Formula & Space group & Functional & Remark & net magnetic moment μ [μB/atom] \\
\hline
MgVO$_3$ & P$\bar{1}$, no. 2 & r²SCAN+U & - & 0.00 \\
wolframite-type MgMoO$_4$ & - & r²SCAN+U & - & 0.00 \\
Dy2Co2I & P63/mmc & r2SCAN & 4f moments left out; the magnetic order is undecided & 0.56 \\
Bi$_4$Te$_5$Se & Cm, no. 8 & r²SCAN+rVV10 & - & 0.00 \\